Fe2Co4AlGa (P4/mmm), 1 + 1 superlattice by PBEsol+DMFT -> long-time d-shell moment in the paramagnet (maximum over sites) 2.592 Bohr magnetons, highest instantaneous on-site magnetic moment of the d electrons 2.795 Bohr magnetons
orthorhombic AgAsSe (Pnma) by DFT-HSE06 (remark: doubtful: it includes the strain energy of another functional's geometry) -> formation enthalpy -0.1 eV atom⁻¹
Mg2Ga2S5, freestanding sheet, two layers, turned 180°, S over S by r2SCAN+D4 -> adhesion energy between the two layers 0.146 J m-2
trigonal Ru3AsP (P3m1), 3 + 3 superlattice by DFT-PBEsol -> formation enthalpy -0.3 eV atom⁻¹